SrSnO$_3$ (P4/mbm), +1.6% (001) biaxial strain by MACE-MPA-0 (machine-learned potential) → energy relative to the unstrained cell 5.281 meV/atom, mean in-plane stress, positive in tension 3.772 GPa
GeSi$_2$C$_2$ (R3m), +0.8% (0001) biaxial strain by PET-MAD-S 1.6 (machine-learned potential) → energy relative to the unstrained cell 1.628 meV/atom, mean in-plane stress, positive in tension 2.624 GPa
RuCo (Pm), +1.5% (001) biaxial strain by SevenNet-l3i5 (machine-learned potential) → energy relative to the unstrained cell 6.596 meV/atom, mean in-plane stress, positive in tension 5.423 GPa
Co$_5$Ni (P2/m), -1.5% (001) biaxial strain by EAM (force field) → energy relative to the unstrained cell 5.751 meV/atom, mean in-plane stress, positive in tension -5.393 GPa
In4TeSe2S (P3m1), -2.4% uniaxial strain along [1-100] by PBE+D3(BJ) → energy relative to the unstrained cell 2.860 meV/atom, uniaxial stress, positive in tension -1.257 GPa
zinc blende HfC (F-43m), +2.4% [111] uniaxial strain by rev-vdW-DF2 → energy relative to the unstrained cell 4.796 meV/atom, uniaxial stress, positive in tension 4.298 GPa
BaSrZrTiO6 (Pmm2), +1.5% biaxial strain in the (001) plane by GGA-PBEsol → energy relative to the unstrained cell 5.697 meV/atom, mean in-plane stress, positive in tension 4.520 GPa
YbMn2SbBi (P3m1), +1.6% uniaxial strain along [0001], other dimensions held by MACE-MPA-0 (machine-learned potential) → energy relative to the unstrained cell 1.203 meV/atom, uniaxial stress, positive in tension 0.911 GPa